Computed values

PtSi2 [#58] was studied in LDA, where its electronic density of states near the Fermi level (within about 0.2 eV) equals 0.326 states/eV per atom. Within r2SCAN, Ta3NbAsSb3 [#8] is found to have an electronic density of states near the Fermi level (within about 0.2 eV) of 0.229 states/eV per atom. Zr3Nb3N4 [#155] (on the lattice of Zr3Mo3N4) was studied in HSE06, where its electronic density of states near the Fermi level (within about 0.2 eV) equals 0.436 states/eV per atom. Within PBEsol, Rh2Co3Ni [C2/m] (+2% uniaxial strain along [001], other dimensions held) is found to have an electronic density of states near the Fermi level (within about 0.2 eV) of 1.355 states/eV per atom, a spin polarisation of the electronic states near the Fermi level of -23.71 %, a maximum site-projected spin moment of 1.845 μB, an E_strained − E_unstrained of 4.784 meV per atom and a tension-positive uniaxial stress of 6.274 GPa.